h-BN in P6₃/mmc, Be_B–Mg_B complex | hybrid DFT (HSE06) (remark: Be_B–Mg_B(+2) can rearrange into a lower defect; shallow levels aren't counted) | highest thermodynamically stable charge state 2 e
monoclinic HfO₂ in P2₁/c, Ca_Hf–Si_Hf complex | hybrid DFT (HSE06) (remark: the host may rearrange around Ca_Hf–Si_Hf(+1); a lower state of Ca_Hf–Si_Hf(+1) may be missing; shallow levels aren't counted) | highest thermodynamically stable charge state 1 e